TaRh2 [Cmcm] was studied in HISS, where its calculated VBM–CBM gap equals 0.00 eV.

Within HISS, Na6S2Se [I4/mmm, #139] is found to have a calculated VBM–CBM gap of 3.67 eV.

CaMgLuWO6 [Cm, #8] was studied in PBEsol, where its θD from the mean sound velocity equals 460.9 K.

Ag3Au3O4 [R-3m, #166] was studied in PBEsol, where its E_f equals 0.00 eV/atom.

Within PBEsol, TlNaS [P4/nmm, #129] is found to have an average volume per atom of 24.5 A^3/atom.

In3Al3As4Sb2 [Cm, #8] was studied in PET-OMat-S (machine-learned potential), where its average volume per atom equals 28.6 A^3/atom.

ErSeF [P4/nmm] was studied in SevenNet-0 (machine-learned potential) (remark: without LO-TO splitting), where its highest phonon wavenumber at q = 0 (without LO–TO splitting) equals 278 1/cm.

Within r2SCAN, Zn2PBr [I-42d, #122] (-1.5% [001] uniaxial strain) is found to have a calculated VBM–CBM gap of 2.35 eV.

Mg3Pt2Ag [P4/mmm, #123] was studied in PBEsol, where its density of electronic states g(E) within roughly 0.2 eV on either side of the Fermi level equals 0.260 states/eV per atom, its Hill-averaged shear modulus GH equals 46.38 GPa, its Hill-averaged Young's modulus equals 121.2 GPa, its single-crystal elastic constant C11 equals 174.7 GPa, its single-crystal elastic constant C12 equals 61.47 GPa and its single-crystal elastic constant C13 equals 90.38 GPa.

Within r2SCAN, MgZn2SeTe2 [Imm2, #44] is found to have an average volume per atom of 28.0 A^3/atom.

HgZn2Se3 [Cc, #9] was studied in r2SCAN, where its hole eff. mass (directional harmonic avg.) equals 0.202 m0.

Within PBEsol, ordered Ba0.25Sr0.75O [Pm-3m, #221] (under 2 GPa pressure) is found to have a lowest Γ-point phonon frequency excluding acoustic modes (imaginary reported as negative) of 78.96 1/cm, an average κL at 300 K of 4.841 W/(m K) and an isotopically pure lattice thermal conductivity κ_pure at 300 K, averaged over x, y and z of 4.850 W/(m K).